According to optB88-vdW//rev-vdW-DF2, the reaction RuCl4* + Zn* → RuCl3* + ZnCl* on the Ru(0001) surface (remark: this method puts whole depositions too far uphill) has a reaction energy (each species adsorbed separately) of 0.51 eV.

According to r2SCAN meta-GGA, RhMg2 (I4/mmm, #139) (remark: not checked against measurements) has a ballistic conductance per area (across the (001) plane) of 0.643 ×10¹⁵ S/m², a ballistic conductance per area (across the (100) plane) of 0.560 ×10¹⁵ S/m², a ballistic conductance per area (across the (110) plane) of 0.494 ×10¹⁵ S/m², a ballistic conductance per area (across the (101) plane) of 0.552 ×10¹⁵ S/m², a ballistic conductance per area (across the (111) plane) of 0.514 ×10¹⁵ S/m² and a ballistic conductance per area (mean over all planes) of 0.570 ×10¹⁵ S/m².

At the DFT (PBEsol) level, polar orthorhombic (Pca21) HfO2 with Lu on 3.12% of the cation sites and Ta on 3.12% of the cation sites (stress-free, one quasi-random Hf30LuTaO64 cell) (remark: not checked against measurements) shows a mean optical permittivity of 5.16.

At the rev-vdW-DF2//r2SCAN+rVV10 level, SOCl2 adsorbed on the clean m-ZrO2(-111) surface (coverage 0.75 per nm², intact) (remark: not checked against measurements; at best metastable, as a reacted form is lower in r2SCAN+rVV10) shows an adsorption energy (negative if bound) of -1.01 eV.

At the r2SCAN+rVV10 level, a Pca2_1 ZrO2 (100) slab in vacuum (6 cation layers) (polar axis c, 1×2 cell, bare, doped with 1 Al for Zr and 1 interstitial H per 51 Å² cell, dopants in the middle layers) (remark: not checked against measurements; the doped film is only metastable; the k-mesh can miss a band edge) shows an ionisation energy (face with the higher vacuum level) of 7.58 eV, an ionisation energy (face with the lower vacuum level) of 7.52 eV, an electron affinity (face with the higher vacuum level) of 3.57 eV, an electron affinity (face with the lower vacuum level) of 3.51 eV and a calculated band gap (counting any surface states) of 4.01 eV.

At the r2SCAN meta-GGA level, Cu_{Si} in 4H-SiC (on the hexagonal site of Si, net spin 2 μB at charge +1 and 3 μB at charge 0) (remark: the spin is unsure; one charge would lose its carrier to a band; such energies were too low in their lab check) shows a vertical emission energy if radiative (electron capture at charge +1) of 2.48 eV and a vertical photoionization energy (hole release from charge +1) of 0.13 eV.

At the scalar-relativistic MP2 level, the V–V pair (neutral atoms, isolated) (lowest electronic state found, relative to the separate atoms) (remark: not checked against measurements) shows an interaction energy (0.25 Å apart) of 6186.0 eV, an interaction energy (0.3 Å apart) of 3980.1 eV, an interaction energy (0.35 Å apart) of 2659.5 eV, an interaction energy (0.4 Å apart) of 1852.3 eV, an interaction energy (0.45 Å apart) of 1341.7 eV and an interaction energy (0.5 Å apart) of 999.7 eV.

According to DD-PBE0, a peroxide center from intrinsic hole trapping (q = +2) in InGaZnO4 quenched to the amorphous state at 270 K/ps (on atoms within a few Å of an O site at the top of the valence band, originally bonded to Ga at 1.82 Å, Zn at 1.86 Å, In at 2.24 Å) (remark: a learned potential made the glass; not checked against measurements, and a related check on crystals missed; one site in one model) has a transition level below conduction band (+2/0) of 2.31 eV and a transition level above valence band (+2/0) of 1.26 eV.

According to optB88-vdW//rev-vdW-DF2, *AlH3 + *CuI → *AlH3I + *Cu on Al-terminated θ-phase CuAl2(001) (remark: the same calculation in rev-vdW-DF2 missed its lab check) has an activation barrier from the separately adsorbed reactants of 0.52 eV.

At the RPBE on rescaled PBEsol geometries level, the (3 -1 1)-oriented surface of AlNi (Pm-3m, #221) (unreconstructed, vicinal to Al-ended (100), lowest-energy edge termination in PBEsol at midway chemical potentials, whose least coordinated atom is Al with 7 neighbours, with 1 fewer Al atom per period than the crystal and its terraces would have) (remark: not checked against measurements) shows a work function of 4.17 eV.

At the DFT (PBEsol) level, HfO2 (Pbcn, SG 60) with yttrium at 6.25% of cation sites, charge neutrality being kept by oxygen vacancies at 1.56% of oxygen sites (stress-free, one quasi-random Hf30Y2O63 cell) shows a shortest edge of the pseudocubic cell of 4.950 Å, a middle edge of the pseudocubic cell of 5.205 Å and a longest edge of the pseudocubic cell of 5.671 Å.

According to r2SCAN-D4//ωB97X-D3(BJ), gaseous YCl2 (name: yttrium dichloride) (remark: not checked against measurements) has a vertical ionization energy of 6.64 eV, an adiabatic ionization energy of 6.52 eV, a vertical electron affinity of 1.14 eV, an adiabatic electron affinity of 1.19 eV and an anion vertical detachment energy of 1.39 eV.

At the transition-state theory on r2SCAN+rVV10 level, HfCl4 adsorbed on a full inhibitor layer of acetic acid (bound by AcOH + OH* → C2H3O2* + H2O; 4.1 per nm²), less one molecule per cell, on a-MoO3 surface (4.1 OH nm⁻²) representing the native oxide of molybdenum (1.46 nm² cell, gas at 10 Pa) (remark: not checked against measurements; a better pose may have been missed; a structure isn't fully relaxed; one patch of a glass that a learned potential made; the reference layer relaxed to a lower form; with estimated vibrations) shows a log10 of the equilibrium fractional coverage by the intact molecule, ignoring reactions (250 °C) of -3.2.

At the r2SCAN-D4//ωB97X-D3(BJ) level, the vapor-phase ligand metathesis of TiF4 with SiH2I2 giving TiF3I and SiH2FI (remark: not checked against measurements) shows a reaction enthalpy at 298 K of -15.6 kJ/mol.

At the ωB97M-V//ωB97X-D3(BJ) level, the reaction GaBr3(C2H4)⁺(g) → GaBr3⁺(g) + C2H4(g) (remark: not checked against measurements) shows a dissociation energy at 0 K of 1.17 eV.

At the r2SCAN+rVV10 level, the reaction MoF6 → MoF5* + F* at a full inhibitor layer of ethanol (bound by EtOH + OH* → C2H5O* + H2O; 3.4 per nm²), less one molecule per cell, on amorphous SiO2 with 4.1 OH/nm² (1.45 nm² cell) (remark: one patch of a glass that a learned potential made; the slab has a lower form) shows a reacting Mo-O distance at the transition state of 1.94 Å, a reacting F-Si distance at the transition state of 1.67 Å, a reacting Mo-F distance at the transition state of 2.32 Å and a reacting O-Si distance at the transition state of 2.21 Å.